DFT results

vdW-DF-cx run on rhombohedral Ag₃NO₃Se (R3c) finished: computed Eg = 0.57 eV
DFT (PBEsol) run on tetragonal Eu₂InBi₅ (I4/mmm) (remark: not the ground state) finished: transverse acoustic velocity vT in polycrystalline form = 1.227 km/s, Debye temperature ΘD from the average sound velocity = 133.6 K